| crystal | space group | system | functional | result | measured |
|---|---|---|---|---|---|
| monoclinic sodium ferrite | C2/m | +2.4% isotropic strain within the (100) plane | DFT-PBE | maximum local spin moment 3.842 μB; elastic strain energy 6.824 meV/atom; average of the two in-plane principal stresses (tension taken as positive) 4.482 GPa | unstrained NaFeO2 (β, Pna21): ordered moment = 4.2 μB (for Fe, 290 K) |
| VCrCl6 | - | sheet, -1% uniaxial strain in its plane, at right angles to a shortest lattice vector | hybrid DFT (HSE06) | maximum local spin moment 2.949 μB | - |
| orthorhombic Rb2AuVF8 | Immm | - | DFT (r2SCAN) | maximum local spin moment 1.810 μB | - |
| hexagonal Li2MnV3O8 | P6_3mc | - | DFT (r2SCAN) | maximum local spin moment 4.162 μB | - |